{"compound": "MnCl3", "system": "two-dimensional structure", "method": "DFT-r2SCAN", "ionization potential [eV]": 6.8}